Simulation summary

Within ωB97M-V/C-PCM//B3LYP-D4, HF$_2$⁻-mediated Si–N bond breaking in the Si(NH$_2$)$_2$F-NHSiH$_3$ cluster model of silicon nitride in water (plus 6 explicit H2O, etchant conc. 1 M, proceeding associatively) (remark: this method missed its lab check) is found to have a relative free energy of TS2 at 25 °C (Si-O bond formation, separated reactants taken as zero) of 21.7 kJ mol⁻¹ and a G(TS3, 2 H transfers) − ΣG(isolated reactants) at 25 °C of 32.1 kJ mol⁻¹.
Within LC-ωPBE-D3(BJ)/SMD//B3LYP-D4, Si(OSiH$_3$)$_2$(CH$_3$)–OSiH$_3$ + HF·H$_3$O⁺ (aqueous Si–O cleavage, low-k OSG cluster model) (microsolvated by 3 additional H2O, c(preassociated etchant) = 1 mol/L, associative path) (remark: this method missed its lab check; in ωB97M-V/SMD it lies below a neighboring minimum, so is no barrier from that side) is found to have a Gibbs energy ΔG of transition state 2 (transfer of hydrogen) relative to the infinitely separated reactants at 25 °C of 80.2 kJ mol⁻¹ and a ΔG‡ for Si-O bond cleavage via TS3 measured from the separated reactants at 25 °C of 63.5 kJ mol⁻¹.